First-principles data

formula; symmetry; method; remark; bulk modulus B0 [GPa]
MgVPO2F8; Cm; PET-OMat-S+D3(BJ) (machine-learned potential); doubtful: the cell is unstable against strain in DFT; 23
NbZr3CN3; Pmm2; PET-OMat-S (machine-learned potential); -; 244
Ag2HgGeS3Se; Cm; PET-OMat-S+D3(BJ) (machine-learned potential); -; 46
TiV2C2; R-3m; PBEsol; -; 239
K2AuBr3Cl; Amm2; MACE-MPA-0 (machine-learned potential); -; 11
CrNbWN3; P3m1; PBEsol; "not the ground state; doubtful"; 359
MgY3O; Pm-3m; PET-OMAD-S (machine-learned potential); -; 72
LuIn3GaN5; R3m; PET-OMAD-S (machine-learned potential); -; 135